Computed values

clean Cu(111) surface, reaction Hf(NO3)4 → HfN4O12* (with its ring open), cell footprint 0.88 nm², gas pressure set to 10 Pa
functional: transition-state theory on optB88-vdW//r2SCAN+rVV10
remark: r2SCAN+rVV10 missed its lab check on sticking probabilities; an upper limit; no saddle was found; the adsorbed molecule has a nearly broken bond
log10 of the net turnover frequency in s⁻¹ at 150 °C, neglecting competing reactions: 4.1
log10 of the net turnover frequency in s⁻¹ at 250 °C, neglecting competing reactions: 4.0
log10 of the net turnover frequency in s⁻¹ at 350 °C, neglecting competing reactions: 4.0
log10 of the net turnover frequency in s⁻¹ at 450 °C, neglecting competing reactions: 4.0